First-principles data

orthorhombic InK3P2 (space group Ibam, #72) / r²SCAN+rVV10 / heat of formation -0.53 eV atom⁻¹
rhombohedral AuLuO2 (space group R-3m, #166), temperature: 300 / r2SCAN / κ_ph ∥ c (300 K, BTE, r2SCAN) 5.54 W m-1 K-1
triclinic NaKSb2Se4 (space group P-1, #2) / r²SCAN+rVV10 / heat of formation -0.76 eV atom⁻¹
ThZr6Ni7In3PbBi3 (space group R3), temperature: 900, bands: hse06, carriers: electrons, doping: 19 / AMSET without the carriers' screening of phonons (r²SCAN's bands fitted to HSE06's, with spin-orbit coupling) / μ_n at 900 K from AMSET 69 cm² V⁻¹ s⁻¹ / AMSET-calculated n-type mobility at 900 K along the axis with the second-highest mobility 69 cm² V⁻¹ s⁻¹ / ratio of POP to total scattering rate for electrons in the pristine crystal at T = 900 K 98 % / polar optical phonon scattering rate of electrons in the pure crystal at 900 K 43.0 per ps / electron mobility at n = 10¹⁹ cm⁻³ and 900 K (AMSET) 64 cm² V⁻¹ s⁻¹ / electrical conductivity at an electron concentration of 10¹⁹ cm⁻³ and 900 K (AMSET) 246 S/cm
rhombohedral GaGe2SbTe6 (space group R3, #146), temperature: 600, bands: hse06, carriers: electrons, doping: 19 / phonons at Γ and the response to a field (r²SCAN+rVV10) / static dielectric constant used in AMSET 31.0 / effective polar-optical-phonon (POP) energy 16 meV
trigonal Al10MgCa4C10 (space group P-3m1, #164) / a photodiode's simulation (drift-diffusion, with HSE06's gap and AMSET on r²SCAN's bands) / bandwidth (BW) as a photodiode 22.67 GHz / efficiency-bandwidth product 22.66 GHz / photodiode saturation current density 6296.9 A/cm² / quantum efficiency under 405 nm illumination 100 %
Y4GeSi3O14 (space group Pm), (011) surface / r2SCAN / surface energy 1.20 J m-2
monoclinic Al2HgTe4 (space group Pc, #7) / r²SCAN+rVV10 / net magnetization 0.00 μB per atom
rhombohedral In3MgSb3Te (space group R3m, #160) / HSE06 / computed band-gap energy 0.90 eV
Na6AgF12 (space group P-1) / r2SCAN / heat of formation -2.15 eV atom⁻¹
HfTeSe (space group P2/m) / r2SCAN / net magnetization 0.00 μB per atom
triclinic MoTl3NF5 (space group P1, #1) / r²SCAN+U / shear modulus 7 GPa / elastic modulus 20 GPa
rhombohedral nickel(II) stannate (space group R-3, #148) / Boltzmann equation in r²SCAN+U (remark: without scattering by spins) / κ_lat anisotropy ratio (max/min) at 300 K from BTE calculations using r2SCAN with a Hubbard U correction 1.06 / smallest eigenvalue of the κ_lat tensor (r2SCAN+U, T = 300 K) 13.7 W m-1 K-1 / κ_l,avg (300 K, phonon BTE, r2SCAN+U) 13.98 W m-1 K-1
monoclinic V3Bi2Cs3O12(31-2) surface (space group Cc, #9) / r2SCAN / surface energy 0.38 J m-2
triclinic Ni3CuO7 (space group P-1, #2) / r2SCAN / net magnetization 0.00 μB per atom
tetragonal GaPbSbO6 (space group P42nm, #102), temperature: 300, bands: hse06, carriers: electrons, doping: 19 / r²SCAN's bands fitted to HSE06's (with spin-orbit coupling) / HSE06+SOC band gap of the bands used 1.84 eV
hexagonal BiInPt4Te2 (space group P-6m2, #187) / r2SCAN / mass density 13.01 g cm⁻³ / energy above the lowest-energy combination of other phases 92 meV per atom / energy of cohesion 4.33 eV atom⁻¹ / DOS(E_F) 0.48 per eV per atom
tetragonal Bi8SnSe (space group I4, #79) / r²SCAN+rVV10 (remark: only rough, in a semimetal) / second-largest principal plasma energy ħω_p as a fraction of the largest 1
monoclinic Bi2NbRb7Sb2 (space group P21, #4) / r²SCAN+rVV10 / volume 42.8 A^3/atom
Li3Ti4PdPt3In3Sn (space group Cm) / HSE06, on the structure from r²SCAN+rVV10, of the electrons alone, at long wavelengths / Δn (HSE06) 0.020 / index of refraction calculated with HSE06 4.371
K3TeSe2Cl (space group Amm2), (102) surface / r²SCAN+rVV10 (remark: may be polar) / surface energy 0.32 J m-2
orthorhombic Pt5Mn (space group Cmmm, #65) / r2SCAN / heat of formation -0.36 eV atom⁻¹
cubic PtFeP6(301) surface (space group Pn-3, #201), non-spin-polarized / r2SCAN / surface energy 1.62 J m-2
orthorhombic TaCuAgCsTe4 (space group Ama2, #40) / r2SCAN / elastic modulus 15 GPa